[RPBE//rev-vdW-DF2] reaction MoH2Cp2* → MoH2(cyclo[CCHCHCHCH])(Cp)* + H* on Si-terminated Mo5Si3(110) (remark: the saddle has no imaginary mode on a rigid slab): transition-state energy relative to the gas-phase reactant = 1.02 eV
[rev-vdW-DF2] adlayer of dmap on Si-terminated NiSi2(111), 1.15 nm² cell, dmap: 1-dimethylamino-2-propoxide: work function at a coverage of 0.9 per nm² = 3.58 eV, Δq_Bader per adsorbate (mean, negative for electron gain) at 0.9 nm⁻² = -0.79 e, work function at a coverage of 1.7 per nm² = 2.92 eV, Δq_Bader per adsorbate (mean, negative for electron gain) at 1.7 nm⁻² = -0.82 e, work function at a coverage of 2.6 per nm² = 3.02 eV, Δq_Bader per adsorbate (mean, negative for electron gain) at 2.6 nm⁻² = -0.83 e
[one-shot HSE06 on r²SCAN+rVV10 orbitals and geometries] a free-standing (111) film of 8 cation layers cut from cubic (fluorite, Fm-3m) CeO2, bare (remark: not checked against measurements; the k-mesh can miss a band edge): ionisation energy (mean of both faces) = 7.18 eV
[B3LYP-D4/C-PCM with no outer waters] aqueous [Ru(H₂O)₆]³⁺ ion, octahedral, one unpaired electron: harmonic frequency of the highest-energy normal mode = 3772 1/cm
[GGA-PBEsol] polar orthorhombic (Pca21) HfO2 with Ce on 12.5% of the cation sites, with the dopants filling adjacent cation planes in turn, normal to the polar phase's c axis, stress-free, Hf28Ce4O64 cell, uniform polarization reversal with oxygen crossing the cation planes, through Pbcm (remark: the same calculation in r2SCAN+rVV10 missed its lab check; real films switch at far lower fields): intrinsic coercive field from the maximum slope of the switching path, forward = 16.5 MV/cm, intrinsic coercive field from the maximum slope of the switching path, backward = 16.4 MV/cm
[transition-state theory on r²SCAN+rVV10] methyl-functionalized amorphous SiO₂ (model of SiOCH) with 2.8 Si-CH₃/nm² and 1.4 OH/nm², bis(cyclopentadienyl)ruthenium adsorbed on a full inhibitor layer of (dimethylamino)trimethylsilane (bound by SiMe3(NMe2) + H* → SiC3H9* + C2H7N; 0.7 per nm²), slab cell with a surface area of 1.45 nm² (remark: not checked against measurements; one patch of a glass that a learned potential made; the slab may have a lower form; with estimated vibrations): activation energy for molecular desorption from the Arrhenius equation at 250 °C = 0.50 eV, base-10 logarithm of the Arrhenius A factor for non-dissociative desorption in s⁻¹ at 250 °C = 16.3, log10(k_des/s⁻¹) for molecular desorption at 150 °C = 10.3, log10(k_des/s⁻¹) for molecular desorption at 250 °C = 11.5, log10(k_des/s⁻¹) for molecular desorption at 350 °C = 12.2
[HSE] CuAu-I Ga₀.₅Al₀.₅As, Pt_Al center, chemically ordered alloy (remark: spin-orbit coupling matters here, and is left out; less sure for a partly filled d or f shell): ε(+/0) − E_v = 0.38 eV, E_c − ε(+/0) = 1.47 eV, ε(0/−) − E_v = 0.83 eV, E_c − ε(0/−) = 1.02 eV, ε(−/2−) − E_v = 1.53 eV, E_c − ε(−/2−) = 0.31 eV
[ωB97X-D3(BJ)] gaseous TiBr4⁺, doublet, cation of: titanium tetrabromide: zero-point vibrational energy = 0.113 eV, lowest harmonic vibrational frequency = 53 1/cm, max. harmonic vib. freq. = 474 1/cm
[r²SCAN] 4H-SiC (space group P63mc), N on C's site next to a vacancy of Si, 4H polytype, charge -2, C1 but nearly Cs symmetry: interatomic distance d_N–Si from the defect N, averaged over 3 adjacent Si atoms = 1.765 Å, total magnetic moment (spin contribution) = 1 μ_B
[r²SCAN+rVV10] hydroxyl-covered alpha-Al₂O₃(0001) with 15.3 OH groups per square nanometer in bridging positions, A = 1.37 nm² per surface cell: E_v of the slab relative to E_vac = -5.57 eV, conduction band edge position of the slab vs. vacuum = -0.57 eV
[vdW-DF2] H₂S/F-terminated TiN(111), the F filling every site of the would-be next N layer, non-dissociative adsorption, θ = 1.08 nm⁻² (remark: not checked against measurements; an idealized termination): adsorption energy, defined as E(adsorbate/surface) − E(surface) − E(free adsorbate) = -0.16 eV
[r²SCAN+rVV10] F adsorption on bare β-Mo₂N(001), coverage of 0.69 nm⁻² (remark: this method missed its lab check; the surface is metastable, as it has a lower form; a bond of the surface opens): adsorption energy, defined as E(adsorbate/surface) − E(surface) − E(free adsorbate) = -5.30 eV, E(adsorbate/surface) − E(surface) − ½E(F₂) = -4.44 eV
[HSE06 on r²SCAN geometries] amorphous mixed oxide of indium, gallium and zinc in the atomic proportions 2:1:2, O atom (bonded to 2 In and 2 Ga at 1.95 to 2.31 Å), pristine structure from quench run 1 (remark: such values missed their lab check; a learned potential made the glass; the sign means little, as η is near 1): ¹⁷O QCC (C_Q) = 1.95 MHz
[r²SCAN+rVV10//rev-vdW-DF2] dissociation of adsorbed CH₃NH into adsorbed CH₂NH and H on the Al/Co-terminated CoAl(110) surface (remark: not checked against measurements; the slab's lower magnetic state isn't used): surface reaction energy ΔE, each adsorbate in its own cell = -0.83 eV
[GGA-PBEsol] wurtzite-structure GaN containing 8.33 at.% calcium and 8.33 at.% zirconium relative to total cations, zero external stress, random alloy modelled by one Ga₄₀Ca₄Zr₄N₄₈ SQS (remark: not checked against measurements): √(C_33^D/ρ) = 7.14 km s⁻¹
[r²SCAN+rVV10] Ru3 cluster adsorbed on clean RuAl(110), most stable cluster geometry obtained, surface reaction not included (remark: this method missed its lab check; the program warned about an electronic state; the slab's magnetism may be an artefact): average adatom–adatom binding energy per atom of the cluster, isolated-adatom reference (positive = attractive) = 0.22 eV, ΔE for detaching one adatom to infinite separation on the surface = 0.31 eV, energy per metal atom referenced to the bulk phase of the metal = 1.36 eV, per-atom atomisation energy of the adsorbed cluster into gas-phase atoms, leaving the clean slab = 5.31 eV
[optB88-vdW//rev-vdW-DF2] Al–CH₃CH(CH₂)CH₃ bond cleavage, Al(CH₃CH(CH₂)CH₃)* → Al* + CH₃CH(CH₂)CH₃*, on Al/Ni-terminated NiAl (110) (remark: this method puts whole depositions too far uphill): surface reaction energy ΔE, each adsorbate in its own cell = 1.27 eV
[rev-vdW-DF2] surface reaction of acac ligands with adsorbed H₂O to adsorbed Hacac and OH on Ru(101̄5), Hacac: acetylacetone (enol), acac: acetylacetonate: O-H bond length in the transition state (breaking bond) = 1.23 Å, d(O–H) at the transition state for the incipient bond = 1.22 Å, magnitude of the TS imaginary frequency with the slab atoms held fixed = 804 1/cm, q_ads(TS), net Bader charge = -0.96 e, ZPE difference between transition state and initial state = -0.09 eV
[r²SCAN on rescaled PBEsol geometries] Pt (space group Fm3̄m), free-standing (111) slab, 4.98 nm thick,, 22-atomic-layer film with current flowing along [101̄] at 300 K (remark: not checked against measurements): Sharvin conductance per unit width with E_F shifted by -0.2 eV = 119 G₀/nm, Sharvin conductance per unit width with E_F shifted by -0.1 eV = 122 G₀/nm, Sharvin conductance per unit width with E_F shifted by +0.1 eV = 98.4 G₀/nm, Sharvin conductance per unit width with E_F shifted by +0.2 eV = 83.6 G₀/nm
[transition-state theory on HSE06-D3(BJ)//r²SCAN+rVV10 with a CCSD(T) cluster correction] slab of Si(110) whose top-layer atoms are each capped with one H, etch step (*Si)(*SiH)2SiH + H2(g) → (*SiH)2SiH2 + *SiH (H2 breaking the Si-Si back bond), 1.25 nm² slab model (remark: r2SCAN+rVV10 missed its lab check on barriers): log10 of the rate of passage through the TS in s⁻¹ per free site from the gas-phase reactant at 1 Torr and 25 °C = -45.4, log10 of the rate of passage through the TS in s⁻¹ per free site from the gas-phase reactant at 1 Torr and 250 °C = -23.9, log10 of the rate of passage through the TS in s⁻¹ per free site from the gas-phase reactant at 1 Torr and 600 °C = -12.5
[r²SCAN with a full core hole] amorphous mixed oxide of indium, gallium and zinc in the atomic proportions 4:1:1, O atom (of a hydroxyl; neighbours In at 2.20 Å (which has 6 O), Zn at 2.23 Å (4 O), In at 2.33 Å (6 O); H at 0.974 Å; 0.97 Å from the defect) at interstitial H (charge +1; as a hydroxyl; nearest metals In at 2.6 Å, Zn at 2.6 Å, In at 2.7 Å, In at 2.8 Å and Ga at 3.2 Å) (remark: such values missed their lab check; a learned potential made the glass): O K-edge absorption onset shift relative to the same atom without the defect = 2.03 eV, O K-edge NEXAFS centroid shift referenced to the same atom without the defect = 0.81 eV
[ωB97M-V//ωB97X-D3(BJ)] the gas-phase dissociation MgCl(SMe) → MgCl + SMe (remark: not checked against measurements): BDE(0 K) = 3.22 eV
[ωB97M-V//ωB97X-D3(BJ)] electron-induced heterolytic cleavage RuH₂(CO) → RuH(CO)⁺ + H⁻ in the gas phase (remark: not checked against measurements): thermochemical threshold at 0 K = 9.97 eV
[r²SCAN] interfacial H in the Mo(110)/Si₃N₄(0001) coincidence interface (beta polymorph of Si₃N₄), one solute per 1.05 nm² of interface, lattice-matched at 15:2 surface cells with a 19.5° twist, mismatch strain of 3.6% and 1.5% taken up by Si₃N₄ (remark: not checked against measurements; an idealized interface, with no sites tried inside the Si3N4; the fracture surfaces are metastable; may not be fully relaxed): surface segregation energy of an interstitial solute from bulk Mo onto the Mo fracture surface (< 0 when bound) = -1.39 eV
[a collision-limit estimate on ωB97M-V//PBE0-D3(BJ)] gas-phase reaction [NbCl5]2 → 2 NbCl5 (remark: not checked against measurements): upper-limit estimate of log10(k_∞ / s⁻¹) at T = 200 °C = 12.8
[HSE] tungsten substituting for gallium together with added fluorine near the amorphous Al₂O₃/amorphous InGaZnO₄ interface, z = 6.7 Å into amorphous InGaZnO₄, with z = 0 at interface 1 (remark: one site in one model): total spin moment in charge state +2 = 0.00 μ_B
[r²SCAN+rVV10] a free-standing (11-20) film of 10 cation layers cut from wurtzite (P63mc) ZnO, with 2 H2O taken up on each face per 29 Å² cell (remark: the same calculation in HSE06 missed its lab check; sensitive to the arrangement of H; the k-mesh can miss a band edge): ionisation energy from the bulk band edge (face with the higher vacuum level) = 5.70 eV, IE from the bulk valence band edge (lower-E_vac face) = 5.67 eV
[r²SCAN] amorphous mixed oxide of indium, gallium and zinc in the atomic proportions 1:1:2, O atom (neighbours Ga at 1.85 Å (which has 4 O), Zn at 1.99 Å (4 O), Zn at 2.04 Å (4 O), Zn at 2.22 Å (4 O); 2.37 Å from the defect) at interstitial H (charge -1; as H on metal; nearest metals Zn at 1.7 Å, In at 1.9 Å, Zn at 2.3 Å, Zn at 2.9 Å and Ga at 3.1 Å) (remark: such values missed their lab check; a learned potential made the glass; usually not the lowest form at this charge; includes a lasting rearrangement of the glass): ¹⁷O QCC (C_Q) = -3.50 MHz, η_Q = 0.74
[GGA-PBEsol] RP-structured Ba₂HfO₄, I4/mmm phase under -2% (001) epitaxial strain, Ruddlesden-Popper aristotype axes chosen so that a ≤ b (remark: not checked against measurements): a = 4.066 Å, cell length b = 4.066 Å, unit-cell dimension c = 13.525 Å, cell volume divided by the number of formula units = 111.80 Å^3, mean angle subtended at a shared anion by adjacent octahedral cations = 180.0 °
[transition-state theory on r²SCAN+rVV10] bare W(110), Mo(CO)6 adsorbed on a full inhibitor layer of benzotriazole (bound by benzotriazole → C6H5N3*; 2.0 per nm²), 1.48 nm² cell, gas at 10 Pa (remark: not checked against measurements; with estimated vibrations): log10 of the fractional coverage of physisorbed or chemisorbed intact molecules in equilibrium with the gas at 250 °C, not counting reactions = -9.2
[r²SCAN] wurtzite-type Al₀.₇₅Sc₀.₂₅N with lanthanum substituted on 2.08% of the cation sites, zero stress, one Al₃₅Sc₁₂LaN₄₈ special quasirandom structure (SQS), single-domain (remark: not checked against measurements): stiffness tensor element c11 = 316 GPa, stiffness tensor element c12 = 142 GPa, stiffness tensor element c13 = 124 GPa, stiffness tensor element c33 = 251 GPa, stiffness tensor element c44 = 99 GPa
[r²SCAN+rVV10] β-Si₃N₄(0001) with 6.0 surface NH₂ and 6.0 surface NH species per square nanometre, reaction N-H* + Mo(NtBu)2(NMe2)2 → N-Mo(NtBu)2(NMe2)* + HNMe2 (first ligand exchange), lateral cell area of 1.50 nm² (remark: not checked against measurements; includes a rearrangement after desorption): desorption energy E_des (gaseous product) = -0.12 eV